1. potassium calcium phosphide (K$_{5}$Ca$_{2}$P$_{3}$) (space group I4/mmm): PBEsol electron effective mass 0.21 electron masses
2. Ba4ZnCd3O4Se4 (space group Pm): r2SCAN electron effective mass 0.35 electron masses
3. aluminum metaphosphate (space group Cc): PBE+D3 electron effective mass 0.80 electron masses
4. ordered Zn$_{0.875}$Cd$_{0.125}$S$_{0.5}$Se$_{0.375}$Te$_{0.125}$ (space group Pm): PBEsol electron effective mass 0.11 electron masses
5. alpha-magnesium sulfate: LDA electron effective mass 0.51 electron masses
6. ordered In$_{0.6}$Al$_{0.4}$As (space group Imm2): PBE (remark: doubtful: the gap is so narrow that the bands may be inverted) electron effective mass 0.03 electron masses
7. SSeZr (space group P3m1), atomically thin sheet, 5 layers: r2SCAN electron effective mass 0.49 electron masses
8. AgCl$_{6}$CsInK (space group F$\bar{4}$3m): LDA electron effective mass 0.24 electron masses
9. Ge$_{2}$N$_{6}$SiZn$_{3}$ (space group C2/m): PBEsol (remark: doubtful) electron effective mass 0.40 electron masses
10. r-boron nitride: TPSS electron effective mass 0.50 electron masses
11. Sc2AlN3 (space group Immm): r2SCAN electron effective mass 0.34 electron masses
12. MgZn3Si4N8 (space group P1): PBE electron effective mass 0.34 electron masses
13. AlO$_{6}$PbScSn (space group R3): mBJ (remark: doubtful) electron effective mass 1.58 electron masses
14. CdI2-type tin diselenide, atomically thin sheet, 1 layer: LDA electron effective mass 0.32 electron masses
15. Mg$_{2}$S$_{3}$Se$_{3}$SnZn$_{3}$ (space group P31m): PBE electron effective mass 0.43 electron masses
16. ordered NaTa$_{0.5}$Nb$_{0.5}$O$_{3}$ (space group P4/mmm): PBEsol (remark: doubtful) electron effective mass 0.39 electron masses